DFT results

the Br⁻ + IrOBr⁺ ion-pair channel of gas-phase IrOBr₂ under electron impact was studied in ωB97M-V//ωB97X-D3(BJ) (remark: not checked against measurements), where its minimum energy thermochemically required for the reaction at 0 K equals 9.10 eV.